Computed values

| Crystal | Case | Theory | Remark | Base-10 logarithm of the forward reaction rate (s⁻¹ per vacant site) for the gaseous reactant at 1 Torr and 100 °C | Base-10 logarithm of the forward reaction rate (s⁻¹ per vacant site) for the gaseous reactant at 1 Torr and 200 °C | Base-10 logarithm of the forward reaction rate (s⁻¹ per vacant site) for the gaseous reactant at 1 Torr and 300 °C | Base-10 logarithm of the forward reaction rate (s⁻¹ per vacant site) for the gaseous reactant at 1 Torr and 400 °C | log_10 k(100 °C) for barrier crossing by the adsorbed reactant (k in s⁻¹) | log_10 k(200 °C) for barrier crossing by the adsorbed reactant (k in s⁻¹) |
|---|---|---|---|---|---|---|---|---|---|
| α-cristobalite SiO2(101) at a hydroxyl coverage of 4.9 nm⁻² (one OH per silanol Si) | reaction O-SiMeCl2* + NH3 → O-SiMeCl(NH2)* + HCl (co-reactant's ligand exchange; following O-H* + SiMeCl3 → O-SiMeCl2* + HCl; the grafted Si is bonded to one O of the surface), simulation cell of area 1.63 nm² | transition-state theory on rev-vdW-DF2//r²SCAN+rVV10 | r2SCAN+rVV10 missed its lab check on barriers; the products lie above the transition state | -0.1 | 0.1 | 0.2 | 0.3 | 0.7 | 2.8 |